First-principles data

compound  space group  system  method  largest Se–ligand distance in the first coordination shell [angstrom]  strain averaged over the two transverse directions [%]
V3Se4  P-1  +2.25% uniaxial strain along [100]  GGA-PBEsol  2.718  -0.454